Calculated properties

Calculations on MnWCoNi (space group Fmmm) with PBEsol (remark: doubtful: it includes the strain energy of another functional's geometry) yield a mixing enthalpy with respect to Pmmm Mn2CoNi and Pmmm W2CoNi of -37.72 meV per atom.